DFT results

| Compound | Symmetry | Case | Theory | Remark | Result | experimental value |
|---|---|---|---|---|---|---|
| D022 VPt$_{3}$ | - | +1.5% uniaxial strain along [110], other dimensions held | r2SCAN+D3(BJ) | - | density of states within about 0.2 eV of the Fermi level 0.766 states/eV per atom; mean Fermi velocity 3.930 10⁵ m/s; spin polarisation near the Fermi level 43.58 %; largest spin moment on one atom 1.329 μB; energy relative to the unstrained cell 4.792 meV/atom; uniaxial stress, positive in tension 6.719 GPa | unstrained VPt3 (phase not stated): ordered moment = 1 μB (for V, 1.7 K, atomically ordered) |
| VNbWC$_{3}$ | I4mm | +0.5% uniaxial strain along [100] | HSE | - | calculated band gap 0.00 eV | - |
| BiInF$_{4}$ | C2/c | on the lattice of LuInF4 | GGA-PBEsol | without LO-TO splitting | highest zone-center phonon frequency 471 cm-1 | - |
| fluorite-type AuIn$_{2}$ | - | - | r²SCAN | - | lattice constant a 6.575 Å; density 9.967 g/cm³; mean distance to the nearest neighbour 2.847 Å; shortest distance from Au to its first shell of neighbours 2.847 Å; longest distance from Au to its first shell of neighbours 2.847 Å | a = 6.515 Å (fluorite type), density = 10.3 g/cm³ |
| Ta3ZrW2 | P4/mmm | - | PET-OMat-S (machine-learned potential) | - | elastic constant C44 42.07 GPa; Poisson's ratio (Hill average) 0.373; longitudinal speed of sound in a polycrystal 3.955 km/s; transverse speed of sound in a polycrystal 1.778 km/s; elastic Debye temperature 226.8 K | - |
| Y$_{2}$IrNi$_{3}$ | R-3m | - | HSE | - | elastic constant C33 211.5 GPa; elastic constant C44 42.49 GPa; Poisson's ratio (Hill average) 0.363; longitudinal speed of sound in a polycrystal 4.592 km/s; transverse speed of sound in a polycrystal 2.128 km/s; elastic Debye temperature 284.6 K | - |
| BaAg$_{2}$SnS$_{4}$ | I222 | - | SevenNet-0 (machine-learned potential) | - | lowest optical phonon at the zone centre (negative if imaginary) 40.14 cm⁻¹ | - |
| AuGeAs$_{2}$ | C2/m | +3% biaxial strain in the (100) plane, other dimensions held | r²SCAN | - | density of states within about 0.2 eV of the Fermi level 0.306 states/eV per atom; mean Fermi velocity 9.037 10⁵ m/s; energy relative to the unstrained cell 16.73 meV/atom; mean in-plane stress, positive in tension 4.097 GPa | - |
| Cd$_{4}$SSe$_{2}$Te | P-4m2 | at 2 GPa | GLLB-SC | - | calculated band gap 1.32 eV | - |
| PtCu$_{2}$Al$_{4}$ | Cmmm | - | LDA | - | density of states within about 0.2 eV of the Fermi level 0.183 states/eV per atom | - |
| Ti3Pt2Si | P4/mmm | - | r2SCAN+SOC | - | volume 14.9 Å³/atom | - |
| WMo$_{2}$C$_{3}$ | Amm2 | - | PET-OMat-S (machine-learned potential) | - | shear modulus (Hill average) 240.0 GPa; Young's modulus (Hill average) 587.7 GPa; Poisson's ratio (Hill average) 0.224; longitudinal speed of sound in a polycrystal 7.873 km/s; transverse speed of sound in a polycrystal 4.694 km/s; elastic Debye temperature 707.3 K | - |